wurtzite GaN, Ptᵢ, μ_tot(q = +1) = 1 μB, μ_tot(q = 0) = 0 μB; r²SCAN (remark: from an extrapolated curve; such barriers missed their lab check, and real ones can be far lower); hole capture barrier E_b (classical, CCD, initial charge state q = 0) 0.02 eV
4H-SiC [P6₃mc, no. 186], Auᵢ, spin-polarized, total moment 1 μB at charge state +2 and 0 μB at charge state +1, not the lowest-energy structure but a metastable one at charge state +1; r²SCAN (remark: such barriers missed their lab check, and real ones can be far lower); hole capture barrier E_b (classical, CCD, initial charge state q = +1) 0.01 eV; Marcus barrier height for hole trapping at the defect with charge +1 0.01 eV
InGaZnO₄ [P2/m, no. 10], Se_O, cation-ordered structure, O site coordinated by 1 Ga + 3 In, average distance 2.15 Å, total magnetic moment 1 μB for q = +3 and 0 μB for q = +2, metastable configuration for q = +2; HSE06 (remark: it has rearranged away from the named sites; one charge is never the lowest (negative U); an unsure charge correction; one vibration describes it poorly; from an extrapolated curve; such barriers missed their lab check, and real ones can be far lower); classical e⁻ capture barrier (CCD curve crossing, q_initial = +3) 0.11 eV
wurtzite AlN [P6₃mc, no. 186], Be_Al-Vac_Al, μ_tot(q = 0) = 0 μB, μ_tot(q = -1) = 1 μB; DD-r2SCAN (remark: the spin is unsure; may be a broken-symmetry spin state; from an extrapolated curve; such barriers missed their lab check, and real ones can be far lower); hole capture barrier E_b (classical, CCD, initial charge state q = -1) 0.55 eV
monoclinic HfO₂, Agᵢ, μ_tot(q = +3) = 0 μB, μ_tot(q = +2) = 1 μB; HISS (remark: such barriers missed their lab check, and real ones can be far lower); classical e⁻ capture barrier (CCD curve crossing, q_initial = +3) 2.46 eV
diamond cubic Si [Fd-3m], Ga on Si's site next to a vacancy of Si, net spin 0 μB at charge +1 and 1 μB at charge 0; DD-r2SCAN (remark: the carrier changes its orbital on the way; from an extrapolated curve; such barriers missed their lab check, and real ones can be far lower); classical e⁻ capture barrier (CCD curve crossing, q_initial = +1) 1.78 eV
beta-Si3N4 [P63/m], interstitial Ti, net spin 2 μB at charge 0 and 1 μB at charge -1, in a metastable form at charge -1; r²SCAN (remark: one charge is never the lowest (negative U); such barriers missed their lab check, and real ones can be far lower); classical e⁻ capture barrier (CCD curve crossing, q_initial = 0) 0.02 eV; Marcus barrier for electron capture in charge state 0 0.02 eV
diamond-cubic Ge [Fd-3m], Pt on Ge's site, net spin 1 μB at charge +1 and 0 μB at charge 0; HSE06 (remark: the spin is unsure; from an extrapolated curve; such barriers missed their lab check, and real ones can be far lower); classical e⁻ capture barrier (CCD curve crossing, q_initial = +1) 0.66 eV
β-Ga₂O₃ [C2/m, no. 12], W_Ga, Ga site surrounded by 6 O atoms averaging 2.00 Å away, m_tot(q = +2) = 1 μB, m_tot(q = +1) = 2 μB; HISS (remark: the carrier changes its orbital on the way; from an extrapolated curve; such barriers missed their lab check, and real ones can be far lower); classical e⁻ capture barrier (CCD curve crossing, q_initial = +2) 0.15 eV
α-quartz SiO₂ [P3₂21, no. 154], Br_O, μ_tot(q = +1) = 0 μB, μ_tot(q = 0) = 1 μB; DD-r2SCAN (remark: one vibration describes it poorly; from an extrapolated curve; such barriers missed their lab check, and real ones can be far lower); classical e⁻ capture barrier (CCD curve crossing, q_initial = +1) 0.10 eV; Marcus barrier for electron capture in charge state +1 0.01 eV; Marcus barrier height for hole trapping at the defect with charge 0 0.70 eV
baddeleyite (ZrO₂), Li_Zr, μ_tot(q = -1) = 0 μB, μ_tot(q = -2) = 1 μB; HISS (remark: one charge is never the lowest (negative U); one vibration describes it poorly; from an extrapolated curve; such barriers missed their lab check, and real ones can be far lower); classical e⁻ capture barrier (CCD curve crossing, q_initial = -1) 0.12 eV; Marcus barrier for electron capture in charge state -1 0.03 eV
HfZrO₄ [Pc, no. 7], Cu_Hf, μ_tot(q = +1) = 4 μB, μ_tot(q = 0) = 3 μB; r²SCAN (remark: one charge is never the lowest (negative U); the same atoms are lower as another defect; the spin is unsure; one charge would lose its carrier to a band; the host also self-traps holes; from an extrapolated curve; such barriers missed their lab check, and real ones can be far lower); hole capture barrier E_b (classical, CCD, initial charge state q = 0) 0.21 eV; Marcus barrier height for hole trapping at the defect with charge 0 0.22 eV